First-principles data

- ZnGa6SiN8 (space group P-42m), neutral N vacancy (next to 3 Ga and 1 Si), 32-atom cell, from the pure elements: PBEsol energy of formation 4.3 eV
- GeSi4C (space group P3m1, #156), neutral V_Ge, 24-atom cell, from the pure elements: PBEsol energy of formation 1.6 eV
- CdHgSSe (space group Pmm2), neutral S vacancy, 32-atom cell, from the pure elements: PET-MAD-S 1.6 (machine-learned potential) energy of formation 2.0 eV
- GeSi3O8 (space group Cmmm, #65), neutral Li_i, 24-atom cell, from the pure elements: PBE (remark: doubtful: it includes the strain energy of another functional's geometry) energy of formation 2.7 eV
- cristobalite-type boron phosphate, neutral O_i, 48-atom cell, from the pure elements: PBE+D3(BJ) (remark: doubtful: it includes the strain energy of another functional's geometry) energy of formation 2.7 eV
- maslovite (PtBiTe), neutral Te_Bi, 24-atom cell, from the pure elements: PET-OMAD-S (machine-learned potential) energy of formation 0.3 eV
- manganese bismuth telluride (MnBi2Te4), neutral V_Te (next to 3 Mn) in a sheet, 28-atom cell, from the pure elements: PET-OMat-S (machine-learned potential) energy of formation 2.0 eV
- cupric oxide (space group P4_2/mmc, #131), neutral O_i, 32-atom cell, Cu-rich: PBEsol energy of formation 2.9 eV